DFT results

Formula  Space group  System  Functional  Remark  Result
YRh2Ge2  I4/mmm  r2SCAN structure  HSE06 hybrid DFT  -  ballistic conductance per unit area across the (001) plane 0.546 ×10¹⁵ S/m²; ballistic conductance per unit area across the (100) plane 0.361 ×10¹⁵ S/m²; ballistic conductance per unit area across the (110) plane 0.351 ×10¹⁵ S/m²; ballistic conductance per unit area across the (101) plane 0.393 ×10¹⁵ S/m²; ballistic conductance per unit area across the (111) plane 0.376 ×10¹⁵ S/m²
gas-phase ion-pair formation e⁻ + Rh(Me-amd)(cod) → Rh(cod)⁺ + Me-amd⁻ + e⁻  -  Me-amd: N,N'-dimethylacetamidinato, cod: 1,5-cyclooctadiene  B2GP-PLYP-D3(BJ)//ωB97X-D3(BJ)  not checked against measurements  thermochemical threshold at 0 K 8.31 eV